Calculated properties

At the GFN1-xTB (tight binding) level, ordered Sn0.125Si0.875C (R3m, #160) shows a harmonic average of the effective mass of holes over crystal directions of 1.447 mₑ. According to PBE+D3(BJ), zirconium chloride (P2/c, #13) (uniaxial strain ε = -3% along [010]) (remark: doubtful) has a harmonic average of the effective mass of holes over crystal directions of 1.745 mₑ. According to DFT-r2SCAN, ordered Ca0.5Sr0.5TiO3 (Amm2, #38) ((001) plane strained biaxially by -1%) has a harmonic average of the effective mass of holes over crystal directions of 1.241 mₑ, a total energy per atom referenced to zero strain of 2.794 meV per atom and an avg. in-plane stress (+ = tension) of -3.861 GPa. At the DFT (LDA) level, ordered CuGa0.5Al0.5Te2 (I-4, #82) shows a harmonic average of the effective mass of holes over crystal directions of 0.177 mₑ.